DFT results

Formula  Space group  System  Functional  Conduction band minimum below the vacuum level [eV]
tetragonal GaCrSnO6  P42nm, tetragonal  (101) surface, O-terminated, with GaO beneath, from the bulk band edges  HSE06  6.23
orthorhombic ZnBeSe2  Pmc21, orthorhombic  (010) surface, ZnSe-terminated, with Be beneath, from the bulk band edges  HSE06  2.67
angelellite (Fe4O3(AsO4)2)  -  (001) surface, O-terminated, with Fe beneath, from the bulk band edges  HSE06  4.31
monoclinic lanthanum diphosphide  Cc, monoclinic  (110) surface, terminated by half a plane of P, with P and LaP beneath, from the bulk band edges  r2SCAN  3.63